Computed values

At the rev-vdW-DF2 level, MnFeCo2Ni8 in Fmm2 (remark: doubtful: it includes the strain energy of another functional's geometry) shows an energy of mixing from FeCoNi4 and MnCoNi4 in the Pmm2 structure of -3.303 meV/atom.